First-principles data

formula, case, functional, remark, result
"α-Al2O3 (surface orientation (0001), no adsorbates)", "ordered monolayer of the carboxylic acid C8H8O2 (R-COOH → RCOO* + H*, R = benzyl, H* on a surface anion), 2.56 molecules per square nanometre, with 1 in the computational cell", rev-vdW-DF2, -, mean number of bonds to the surface 2 per molecule; bond length from the molecule's O to the surface's Al 1.83 Å; bond length from the molecule's C to the surface's Al 2.37 Å
pristine (110) surface of rutile GeO2, "ordered monolayer of the sulfonic acid C6H6O3S (R-SO3H → RSO3* + H*, R = phenyl, H* on a surface anion), 3.74 molecules per square nanometre, with 2 in the computational cell", rev-vdW-DF2, sensitive to the slab's thickness, mean number of bonds to the surface 1.5 per molecule; mean bond length from the molecule's O to the surface's Ge 2.00 Å
unmodified aluminum (111), "ordered monolayer of the alkyne C8H6 (R-C≡CH → RCC* + ½ H2, R = phenyl), 4.15 molecules per square nanometre, with 2 in the computational cell", rev-vdW-DF2, -, mean number of bonds to the surface 3 per molecule; mean bond length from the molecule's C to the surface's Al 2.09 Å
pristine (110) surface of rutile SnO2, "ordered monolayer of the sulfonic acid C6H6O3S (R-SO3H → RSO3* + H*, R = phenyl, H* on a surface anion), 2.33 molecules per square nanometre, with 1 in the computational cell", rev-vdW-DF2, sensitive to the slab's thickness, mean number of bonds to the surface 2 per molecule; mean bond length from the molecule's O to the surface's Sn 2.19 Å
unmodified titanium (0001), "ordered monolayer of the thiol C6H6S (R-SH → RS* + ½ H2, R = phenyl), 3.85 molecules per square nanometre, with 2 in the computational cell", rev-vdW-DF2, "r2SCAN+rVV10's magnetism here may be an artefact; a ring has leant over, and binds through its carbons; a packing with broken molecules is lower, so the layer may not last; without spin, though the layer may be magnetic", mean number of bonds to the surface 12 per molecule; mean bond length from the molecule's C to the surface's Ti 2.34 Å; mean bond length from the molecule's S to the surface's Ti 2.49 Å
pristine (10-10) face of GaN, "ordered monolayer of the thiol C2H6S (R-SH → RS* + H*, R = ethyl, H* on a surface anion), 3.04 molecules per square nanometre, with 1 in the computational cell", rev-vdW-DF2, -, mean number of bonds to the surface 1 per molecule; bond length from the molecule's S to the surface's Ga 2.25 Å
unmodified iridium (111), "ordered monolayer of the phosphonic acid C7H9O3P (R-PO(OH)2 → RPO3H* + ½ H2, R = benzyl), 5.24 molecules per square nanometre, with 2 in the computational cell", rev-vdW-DF2, -, mean number of bonds to the surface 2 per molecule; mean bond length from the molecule's O to the surface's Ir 2.15 Å
bare AlN(10-10), "ordered monolayer of the phosphonic acid C6H7O3P (R-PO(OH)2 → RPO3H* + H*, R = phenyl, H* on a surface anion), 4.32 molecules per nm², 2 per cell", rev-vdW-DF2, "protons moved, so the layer isn't quite the equation's product; the molecules pull a cation off the surface, and may etch it", mean number of bonds to the surface 2.5 per molecule; mean bond length from the molecule's O to the surface's Al 1.78 Å
"β-Mo2N, clean (001) surface", "ordered monolayer of the amine C6H7N (R-NH2 → RNH2*, R = phenyl), 3.69 molecules per square nanometre, with 2 in the computational cell", rev-vdW-DF2, "r2SCAN+rVV10's magnetism here may be an artefact; a ring has leant over, and binds through its carbons", mean number of bonds to the surface 4 per molecule; mean bond length from the molecule's N to the surface's Mo 2.25 Å; mean bond length from the molecule's C to the surface's Mo 2.38 Å
unmodified platinum (111), "ordered monolayer of the carboxylic acid C7HF5O2 (R-COOH → RCOO* + ½ H2, R = pentafluorophenyl), 4.28 molecules per square nanometre, with 2 in the computational cell", rev-vdW-DF2, -, mean number of bonds to the surface 2 per molecule; mean bond length from the molecule's O to the surface's Pt 2.12 Å
"bare CoSi2(111), ending in a Si-Co-Si trilayer", "ordered monolayer of the phosphonic acid C6H7O3P (R-PO(OH)2 → RPO3H* + ½ H2, R = phenyl), 4.1 molecules per square nanometre, with 2 in the computational cell", rev-vdW-DF2, "a proton has passed between the heads, so the equation gives their average form; includes a rearrangement of the surface", mean number of bonds to the surface 2 per molecule; mean bond length from the molecule's O to the surface's Si 1.82 Å
pristine (110) face of RuAl, "ordered monolayer of the thiol C2H6S (R-SH → RS* + ½ H2, R = ethyl), 5.32 molecules per square nanometre, with 2 in the computational cell", rev-vdW-DF2, r2SCAN+rVV10's magnetism here may be an artefact, mean number of bonds to the surface 2 per molecule; mean bond length from the molecule's S to the surface's Ru 2.34 Å
unmodified rhodium (111), "ordered monolayer of the phosphonic acid C6H7O3P (R-PO(OH)2 → RPO3H* + ½ H2, R = phenyl), 3.22 molecules per square nanometre, with 1 in the computational cell", rev-vdW-DF2, -, mean number of bonds to the surface 2 per molecule; mean bond length from the molecule's O to the surface's Rh 2.12 Å
unmodified gold (111), "ordered monolayer of the phosphonic acid C12H11O3P (R-PO(OH)2 → RPO3H* + ½ H2, R = biphenyl-4-yl), 4.58 molecules per square nanometre, with 2 in the computational cell", rev-vdW-DF2, without the herringbone reconstruction, mean number of bonds to the surface 2 per molecule; mean bond length from the molecule's O to the surface's Au 2.31 Å